Simulation summary

According to PBEsol at r2SCAN's lattice, a vacancy of Si next to interstitial F in diamond cubic Si [Fd-3m] (charge +1, Cs symmetry, local vibrational mode: the only one, mainly a stretch of Si-F) (remark: the structure may be metastable in r2SCAN) has a harmonic vibrational frequency (64-site supercell, single k-point) of 652 cm⁻¹.
At the DFT (PBEsol) level, the band of the Si-O stretch of OH bonded to Si (mixed with the motion of the slab's own bonds; the lower in wavenumber of 2 such; one mode per cell) at the reacting site after the step O-H* + SiPh(OMe)3 → O-SiPh(OMe)2* + MeOH on α-cristobalite SiO2(101) slab bearing 4.9 single silanols (≡Si-OH) per square nanometer of surface (cell area 1.6 nm²) (remark: such values missed their lab check in r2SCAN+rVV10; the product may have lower forms) shows a harmonic vibrational frequency of 941 cm⁻¹.